First-principles data

Q: What does detailed balance with unit sticking on r2SCAN+rVV10//rev-vdW-DF2 give for CF₄ on the (0001) surface of ruthenium (remark: the same calculation in rev-vdW-DF2 missed its lab check on binding energies)?
A: The common logarithm of the desorption rate coefficient k_des in s⁻¹ at 200 °C is 12.6, the common logarithm of the desorption rate coefficient k_des in s⁻¹ at 300 °C is 12.8 and the common logarithm of the desorption rate coefficient k_des in s⁻¹ at 400 °C is 13.0.

Q: What does detailed balance with unit sticking on rev-vdW-DF2 give for adsorbed AlH(CH₃)₂ on Al/Sc-terminated Al₃Sc(111) (remark: this method missed its lab check on binding energies; some starts fell apart, so it may be short-lived)?
A: The common logarithm of the desorption rate coefficient k_des in s⁻¹ at 200 °C is 0.7, the common logarithm of the desorption rate coefficient k_des in s⁻¹ at 300 °C is 3.6 and the common logarithm of the desorption rate coefficient k_des in s⁻¹ at 400 °C is 5.6.

Task: estimate the detailed balance with unit sticking on RPBE//rev-vdW-DF2 result for the 1,3-cyclohexadiene/Mo(321) adsorption system (chd: 1,3-cyclohexadiene) (remark: the same calculation in rev-vdW-DF2 missed its lab check on binding energies).
Answer: common logarithm of the desorption rate coefficient k_des in s⁻¹ at 200 °C -0.1, common logarithm of the desorption rate coefficient k_des in s⁻¹ at 300 °C 2.9 and common logarithm of the desorption rate coefficient k_des in s⁻¹ at 400 °C 5.1

Q: What does detailed balance with unit sticking on r2SCAN+rVV10//rev-vdW-DF2 give for CH3OH adsorbed on Si-terminated tetragonal MoSi2(112) (remark: the same calculation in rev-vdW-DF2 missed its lab check on binding energies)?
A: The common logarithm of the desorption rate coefficient k_des in s⁻¹ at 200 °C is 8.1, the common logarithm of the desorption rate coefficient k_des in s⁻¹ at 300 °C is 9.5 and the common logarithm of the desorption rate coefficient k_des in s⁻¹ at 400 °C is 10.4.

Task: estimate the detailed balance with unit sticking on rev-vdW-DF2 result for CH₂F₂ on the (111) surface of rhodium (remark: this method missed its lab check on binding energies).
Answer: common logarithm of the desorption rate coefficient k_des in s⁻¹ at 200 °C 12.9, common logarithm of the desorption rate coefficient k_des in s⁻¹ at 300 °C 13.1 and common logarithm of the desorption rate coefficient k_des in s⁻¹ at 400 °C 13.2

Task: estimate the detailed balance with unit sticking on optB88-vdW//rev-vdW-DF2 result for Al(N(CH3)2)2(Me-amd) adsorbed on Al-terminated RuAl(100) (Me-amd: N,N'-dimethylacetamidinate) (remark: the same calculation in rev-vdW-DF2 missed its lab check on binding energies).
Answer: common logarithm of the desorption rate coefficient k_des in s⁻¹ at 200 °C -7.0, common logarithm of the desorption rate coefficient k_des in s⁻¹ at 300 °C -1.6 and common logarithm of the desorption rate coefficient k_des in s⁻¹ at 400 °C 2.2

Task: estimate the detailed balance with unit sticking on optB88-vdW//rev-vdW-DF2 result for WO₂Cl on the (110) surface of tungsten (remark: the same calculation in rev-vdW-DF2 missed its lab check on binding energies).
Answer: common logarithm of the desorption rate coefficient k_des in s⁻¹ at 200 °C -36.8, common logarithm of the desorption rate coefficient k_des in s⁻¹ at 300 °C -27.2 and common logarithm of the desorption rate coefficient k_des in s⁻¹ at 400 °C -20.4

Q: What does detailed balance with unit sticking on rev-vdW-DF2 give for CF3CHO adsorbed on Ir(211) (remark: this method missed its lab check on binding energies)?
A: The common logarithm of the desorption rate coefficient k_des in s⁻¹ at 200 °C is -1.5, the common logarithm of the desorption rate coefficient k_des in s⁻¹ at 300 °C is 1.9 and the common logarithm of the desorption rate coefficient k_des in s⁻¹ at 400 °C is 4.2.

Task: estimate the detailed balance with unit sticking on optB88-vdW//rev-vdW-DF2 result for Al(CH3CH(CH2)CH3)2(dmap) adsorbed on Al-terminated θ-CuAl2(001) (dmap: 1-dimethylamino-2-propoxide) (remark: the same calculation in rev-vdW-DF2 missed its lab check on binding energies).
Answer: common logarithm of the desorption rate coefficient k_des in s⁻¹ at 200 °C -1.2, common logarithm of the desorption rate coefficient k_des in s⁻¹ at 300 °C 2.3 and common logarithm of the desorption rate coefficient k_des in s⁻¹ at 400 °C 4.8

Q: What does detailed balance with unit sticking on rev-vdW-DF2 give for C₂H₂ on the Si-terminated (111) surface of CoSi₂ (remark: this method missed its lab check on binding energies)?
A: The common logarithm of the desorption rate coefficient k_des in s⁻¹ at 200 °C is -8.4, the common logarithm of the desorption rate coefficient k_des in s⁻¹ at 300 °C is -3.9 and the common logarithm of the desorption rate coefficient k_des in s⁻¹ at 400 °C is -0.8.

Task: estimate the detailed balance with unit sticking on optB88-vdW//rev-vdW-DF2 result for SiCl₃I on the silicon-terminated PtSi(011) surface, Miller index referred to axes b < a < c (remark: the same calculation in rev-vdW-DF2 missed its lab check on binding energies).
Answer: common logarithm of the desorption rate coefficient k_des in s⁻¹ at 200 °C 10.9, common logarithm of the desorption rate coefficient k_des in s⁻¹ at 300 °C 11.8 and common logarithm of the desorption rate coefficient k_des in s⁻¹ at 400 °C 12.4

Q: What does detailed balance with unit sticking on RPBE//rev-vdW-DF2 give for CpH adsorbed on Ni/Si-terminated NiSi(010) (axes b < a < c) (remark: the same calculation in rev-vdW-DF2 missed its lab check on binding energies)?
A: The common logarithm of the desorption rate coefficient k_des in s⁻¹ at 200 °C is 8.3, the common logarithm of the desorption rate coefficient k_des in s⁻¹ at 300 °C is 10.1 and the common logarithm of the desorption rate coefficient k_des in s⁻¹ at 400 °C is 11.4.

Q: What does detailed balance with unit sticking on optB88-vdW//rev-vdW-DF2 give for Ni(iPr-amd)2 adsorbed on Al/Ni-terminated NiAl(110) (iPr-amd: N,N'-diisopropylacetamidinate) (remark: the same calculation in rev-vdW-DF2 missed its lab check on binding energies)?
A: The common logarithm of the desorption rate coefficient k_des in s⁻¹ at 200 °C is -3.3, the common logarithm of the desorption rate coefficient k_des in s⁻¹ at 300 °C is 1.0 and the common logarithm of the desorption rate coefficient k_des in s⁻¹ at 400 °C is 4.0.

Task: estimate the detailed balance with unit sticking on r2SCAN+rVV10//rev-vdW-DF2 result for SiCl₃OCH₃ on the Si-terminated (101̄2) surface of TaSi₂ (remark: the same calculation in rev-vdW-DF2 missed its lab check on binding energies).
Answer: common logarithm of the desorption rate coefficient k_des in s⁻¹ at 200 °C 12.0, common logarithm of the desorption rate coefficient k_des in s⁻¹ at 300 °C 12.8 and common logarithm of the desorption rate coefficient k_des in s⁻¹ at 400 °C 13.3

Task: estimate the detailed balance with unit sticking on rev-vdW-DF2 result for adsorbed RhCl₃ on Al/Rh-terminated RhAl(110) (remark: this method missed its lab check on binding energies; some starts fell apart, so it may be short-lived).
Answer: common logarithm of the desorption rate coefficient k_des in s⁻¹ at 200 °C -30.7, common logarithm of the desorption rate coefficient k_des in s⁻¹ at 300 °C -22.3 and common logarithm of the desorption rate coefficient k_des in s⁻¹ at 400 °C -16.4

Q: What does detailed balance with unit sticking on optB88-vdW//rev-vdW-DF2 give for adsorbed H₂ on Co/Si-terminated CoSi(100) (remark: the same calculation in rev-vdW-DF2 missed its lab check on binding energies)?
A: The common logarithm of the desorption rate coefficient k_des in s⁻¹ at 200 °C is 9.2, the common logarithm of the desorption rate coefficient k_des in s⁻¹ at 300 °C is 10.2 and the common logarithm of the desorption rate coefficient k_des in s⁻¹ at 400 °C is 10.8.